Calculated properties

We ran HSE06 + transition-state theory with r2SCAN prefactors on interstitial H in a-InGaZnO₄ at a reduced density of 5.53 g/cm³ (S6 (168-atom structural model)) (remark: a learned potential made the glass; the activation energy is too high, to judge by measurements) and found that its log D (base 10, D in cm²/s) at 100 °C with EF pinned at the CBM and trapping in the -1 charge state is -19.3, its log D (base 10, D in cm²/s) at 200 °C with EF pinned at the CBM and trapping in the -1 charge state is -15.9, its log D (base 10, D in cm²/s) at 300 °C with EF pinned at the CBM and trapping in the -1 charge state is -13.6 and its log D (base 10, D in cm²/s) at 400 °C with EF pinned at the CBM and trapping in the -1 charge state is -12.0.